a (110) superlattice composed of the perovskites CaTiO3 and CaHfO3 (1/1 cation-plane stacking, zero stress, P21/c symmetry) was studied in r2SCAN+rVV10 (remark: not checked against measurements), where its Hf-site ECoN equals 6, its max. Hf displacement from ideal site equals 0.03 Å, its average length of the bonds to titanium equals 1.938 Å, its shortest Ti–ligand distance equals 1.822 Å, its Ti-site ECoN equals 5.2 and its max. Ti displacement from ideal site equals 0.13 Å.
Within r2SCAN+rVV10, polar orthorhombic Hf0.5Zr0.5O2 (space group Pca2₁) (in-plane lattice fixed to the polar phase's (101) plane at -3% biaxial strain, most stable orientation of this phase, one Hf16Zr16O64 special quasirandom structure) is found to have an effective coordination of Hf atoms of 6.7, an average bond distance of Hf to its bonded neighbors of 2.110 Å, an effective coordination of Zr atoms of 6.8, an average bond distance of Zr to its bonded neighbors of 2.123 Å, an effective coordination of O atoms of 3.4 and an average bond distance of O to its bonded neighbors of 2.115 Å.
antipolar orthorhombic (Pbca) HfO2 with S on 6.25% of the anion sites (relaxed lattice, Hf32O60S4 simulation cell) was studied in r2SCAN+rVV10, where its effective coordination of Hf atoms equals 6.6, its average bond distance of Hf to its bonded neighbors equals 2.147 Å, its effective coordination of O atoms equals 3.4, its average bond distance of O to its bonded neighbors equals 2.139 Å, its effective coordination of S atoms equals 3.9 and its average bond distance of S to its bonded neighbors equals 2.528 Å.